formula, space group, functional, remark, calculated binding energy of the exciton that the optical gap counts [eV]
MgAl2GeN4, I-42m, the Wannier-Mott model (on r2SCAN's masses and permittivity), by the Wannier-Mott model, 0.15
GaS, #166, the Wannier-Mott model (on r2SCAN's masses and permittivity), by the Wannier-Mott model, 0.06
NaS3Tl, #8, the Wannier-Mott model (on r2SCAN's masses and permittivity), by the Wannier-Mott model, 0.12
Ag2BeGeS4, #82, the Wannier-Mott model (on r2SCAN's masses and permittivity), by the Wannier-Mott model, 0.06
olivine-type Mg2Se4Sn, -, the Wannier-Mott model (on r2SCAN's masses and permittivity), by the Wannier-Mott model, 0.06
arsenopyrite AsFeS, -, the Wannier-Mott model (on r2SCAN's masses and permittivity), by the Wannier-Mott model, 0.05
Ag2CdGeTe4, #82, the Wannier-Mott model (on r2SCAN's masses and permittivity), by the Wannier-Mott model, 0.00